HSE06+D3(BJ) run on ZrTiTe4 in P2/m, Ge substituting for Te (next to 1 Ti and 2 Zr), 1 in 16 finished: DOS within ~0.4 eV of EF = 0.275 states/eV per atom
DFT (PBEsol) run on Ca2Pt2GaSn3 in Cm finished: DOS within ~0.4 eV of EF = 0.336 states/eV per atom
MS-B86bl run on Hf5ZrN6 in Cm, neutral C interstitial, 36-atom cell finished: DOS within ~0.4 eV of EF = 0.238 states/eV per atom
DFT (PBEsol) run on Hf4GaC2Se in P-6m2, neutral vacant hafnium site (site 1 of 2), 32-atom host supercell finished: DOS within ~0.4 eV of EF = 0.300 states/eV per atom